Computed values

Q: What does optB86b-vdW give for ordered Sn0.5Ge0.5O2 [Pmmm]?
A: The calculated VBM–CBM gap is 1.04 eV.

Q: What does MS-B86bl give for Sb substituting for Si in Sc2AlSi2 [C2/m] (1 in 12) (remark: doubtful: it includes the strain energy of another functional's geometry)?
A: The substitutional energy is 0.62 eV.

Q: What does r2SCAN+SOC give for the (110) surface of Sr2AuBi [Fm-3m] (11.1 Å film) (remark: doubtful: it includes the strain energy of another functional's geometry)?
A: The surface energy per unit area is 0.53 J/m².

Task: estimate the HSE06+D3(BJ) result for a 2D sheet of ordered Zr0.5Ti0.5SeTe [Pm] (1 layer) (remark: doubtful).
Answer: density of states within about 0.2 eV of the Fermi energy 0.110 states/eV per atom

Q: What does GGA-PBEsol give for V_Cu^0 in CuIrSc2 [P4/mmm] (32-atom cell, from the pure elements)?
A: The E_form is 0.77 eV.

Task: estimate the AM05 result for the (100) surface of Ga2SbS4 [I4/m] (7.2 Å film).
Answer: density of states within about 0.2 eV of the Fermi energy 0.678 states/eV per atom

Q: What does HSE03 give for an Ir2MnHf3(110) slab [P4/mmm] (9.2 Å film)?
A: The density of states within about 0.2 eV of the Fermi energy is 0.315 states/eV per atom, the spin polarization near the Fermi level is -6.04 % and the largest single-site spin moment (m_max) is 4.205 μB.

Task: estimate the optB88-vdW result for Ba_Ca in PtRh3Ca2 [R-3m] (1 in 8) (remark: doubtful: it includes the strain energy of another functional's geometry).
Answer: substitutional energy 1.18 eV

Q: What does HISS give for a Sn2AgAs3(010) slab [Cc] (19.2 Å film)?
A: The calculated VBM–CBM gap is 0.21 eV.

Q: What does r2SCAN+D3(BJ) give for HfTiSnS6 [Cm]?
A: The E_form is -1.31 eV/atom.

Q: What does r2SCAN+SOC give for V_Sn^0 in SnHf3N2 [P6_3/mmc] (36-atom cell)?
A: The density of states within about 0.4 eV of the Fermi energy is 0.340 states/eV per atom.

Q: What does HSE give for B substituting for C in Hf3CSb [Cmcm] (1 in 6)?
A: The density of states within about 0.4 eV of the Fermi energy is 0.338 states/eV per atom.

Q: What does GGA-PBEsol give for Sn2Ag3Sb2 [P-1] (remark: doubtful: the cells may differ in a second way, such as a distortion that only some of them made, so their differences needn't come from the stated change)?
A: The cell volume per atom is 23.4 Å3/atom.

Q: What does TM give for Au3RbSi [R3m]?
A: The cell volume per atom is 22.6 Å3/atom.

Task: estimate the HSE result for V_Zn^0 (site 1 of 2) in ordered Mg0.25Cd0.5Zn0.25O [Cm] (32-atom cell).
Answer: calculated widest band gap in the vicinity of the Fermi level 0.831 eV, calculated electronic gap between occupied and empty levels 0.310 eV, net spin magnetic moment per cell 2 μB and largest single-site spin moment (m_max) 0.772 μB

Q: What does PET-OMAD-S (machine-learned potential) give for WTl2Br6 [I4/m]?
A: The incompressibility is 18 GPa.